We ran RPBE//rev-vdW-DF2 on the reaction Ti(NH3)F4* → Ti(NH2)(HF)F3* on N/Ti-terminated TiN(100) and found that its E$_{TS}$ − E$_{IS}$, with the adsorbed reactant as initial state is 1.53 eV.
We ran r2SCAN on InP (F-43m) with Be on 3.12% of the In sites (6.1×10²⁰ cm⁻³) (periodic array of neutral dopants, at the undoped r2SCAN+rVV10 lattice, no spin-orbit coupling) (remark: not checked against measurements) and found that its ε$_{v}$ − ε$_{F}$ for the undoped host with a jellium background at matched hole concentration is 0.175 eV.
When the reaction C$_{2}$HF$_{3}$(g) + e⁻ → C$_{2}$F$_{3}$(g) + H⁻(g) (parent molecule: trifluoroethylene) is calculated with r2SCAN-D4//ωB97X-D3(BJ) (remark: not checked against measurements), the E$_{th}$ (thermochemical, 0 K) is 4.11 eV.
We ran PBEsol on rescaled r2SCAN geometries on a free-standing 3.02 nm thick (111) film of wolfram (#229) (33 ML, T = 300 K, I ∥ [10$\bar{1}$]) (remark: not checked against measurements) and found that its ballistic conductance per unit width is 17.3 G₀/nm, its ballistic Landauer conductance per cross-sectional area G/A is 0.446 ×10¹⁵ S/m², its ratio of ballistic conductance per cross-sectional area to that of the bulk is 0.492 and its ratio of electrical conductivity to that of the bulk for a common constant relaxation time is 0.249.
We ran RPBE on Zn diffusion along the Σ5 (210)[001] symmetric tilt grain boundary in fcc Cu (remark: the same calculation in r2SCAN missed its lab check) and found that its vacancy-mediated migration barrier of substitutional Zn on Cu sites along [1$\bar{2}$0], as an Zn–vacancy pair is 0.47 eV and its diffusion barrier of the Zn interstitial or interstitialcy along [001] is 0.57 eV.
We ran r2SCAN on a Ga atom (bonded to 4 O; 2.87 Å from the defect) at interstitial H (charge +1; as a hydroxyl; nearest metals Ga at 2.4 Å, Zn at 2.5 Å, Ga at 2.5 Å, Ga at 2.8 Å and In at 2.9 Å) in amorphous In-Ga-Zn oxide (In:Ga:Zn = 2:2:1) (remark: such values missed their lab check; a learned potential made the glass; includes a lasting rearrangement of the glass) and found that its ⁷¹Ga quadrupole coupling constant (C_Q) is 10.9 MHz and its asymmetry parameter η of the electric field gradient tensor is 0.75.
We ran HSE06 on a Si atom (bonded to 3 Si at 2.29 to 2.31 Å; 2.3 Å from the defect's centre; 4.0 Å into the Si from the interface) at interstitial H (charge 0; spin moment 1 μB; 1.9 Å into the Si from the interface) in a stack of Si(001) with an overlayer of SiO$_{2}$ (model 2) (remark: one small model of the interface) and found that its ground-state IAO charge of Si is -0.13 e.
We ran RPBE//rev-vdW-DF2 on the elementary step TaCl$_{5}$* + SiI$_{3}$* → TaCl$_{4}$* + SiClI$_{3}$* on Si-terminated TaSi$_{2}$(10$\bar{1}$2) (remark: this method puts whole depositions too far uphill) and found that its ΔE$_{rxn}$ (species adsorbed separately) is 0.65 eV.